Computed values

compound; symmetry; theory; result; measured
AgCaF4; I4/mcm, #140; r2SCAN; "crystallographic density D_x 4.54 g/cm^3; energy relative to competing phases -12 meV per atom; E_coh 4.21 eV/atom"; -
Ti2In2N; R-3m; r2SCAN; "crystallographic density D_x 6.84 g/cm^3; energy relative to competing phases 35 meV per atom; E_coh 4.72 eV/atom; density of states at the Fermi level 0.56 per eV per atom"; -
Tc3Co; P63/mmc; r2SCAN; "crystallographic density D_x 11.14 g/cm^3; energy relative to competing phases -2 meV per atom; E_coh 5.88 eV/atom; density of states at the Fermi level 0.78 per eV per atom"; -
MoTi4Se4; I4/m, #87; r2SCAN; "crystallographic density D_x 6.20 g/cm^3; energy relative to competing phases 20 meV per atom; E_coh 4.95 eV/atom; density of states at the Fermi level 0.44 per eV per atom"; -
NdSb3Te6; R-3m, #166; HSE06+D3; "crystallographic density D_x 6.67 g/cm^3; energy relative to competing phases 66 meV per atom"; -
Co5Al4Ge; P4/mmm; PBEsol; "crystallographic density D_x 6.95 g/cm^3; energy relative to competing phases 34 meV per atom; density of states at the Fermi level 0.47 per eV per atom"; -
Sn3Ti2; P4/m, #83; PBEsol; "crystallographic density D_x 7.46 g/cm^3; energy relative to competing phases 198 meV per atom; density of states at the Fermi level 1.02 per eV per atom"; -
NdK2P5O15; Cc, #9; r2SCAN; "crystallographic density D_x 3.16 g/cm^3; energy relative to competing phases 5 meV per atom"; -
Heusler SnTiCo2; -; r2SCAN; "crystallographic density D_x 8.50 g/cm^3; energy relative to competing phases -68 meV per atom; E_coh 4.72 eV/atom; density of states at the Fermi level 0.21 per eV per atom"; density 8.49 g/cm³ (AlCu2Mn type, X-ray density)
PtPuP; P63/mmc, #194; r2SCAN; "crystallographic density D_x 13.15 g/cm^3; energy relative to competing phases 24 meV per atom; E_coh 5.41 eV/atom; density of states at the Fermi level 0.27 per eV per atom"; -
GaYTe2; P21/m, #11; r2SCAN+rVV10; "crystallographic density D_x 6.43 g/cm^3; energy relative to competing phases 57 meV per atom; E_coh 4.20 eV/atom"; -
SnCs2Te4; Pnma, #62; r2SCAN+rVV10; "crystallographic density D_x 5.11 g/cm^3; energy relative to competing phases -9 meV per atom; E_coh 2.93 eV/atom"; SnCs2Te4 (orthorhombic): density 5.04 g/cm³ (single crystal, calculated from lattice parameters, X-ray)
In7Ba2Li; P-4m2, #115; r2SCAN+rVV10; "crystallographic density D_x 6.22 g/cm^3; energy relative to competing phases 14 meV per atom; E_coh 2.97 eV/atom; density of states at the Fermi level 0.31 per eV per atom"; -
AlCdSbS; Pmn21, #31; r2SCAN+rVV10; "crystallographic density D_x 4.54 g/cm^3; energy relative to competing phases 37 meV per atom; E_coh 3.29 eV/atom"; -
TiCrC2; P63/mmc; PBEsol; "crystallographic density D_x 5.80 g/cm^3; energy relative to competing phases 34 meV per atom; density of states at the Fermi level 0.10 per eV per atom"; -
Pd5MgP; P4/mmm, #123; r2SCAN; "crystallographic density D_x 9.25 g/cm^3; energy relative to competing phases -50 meV per atom; E_coh 4.26 eV/atom; density of states at the Fermi level 0.26 per eV per atom"; -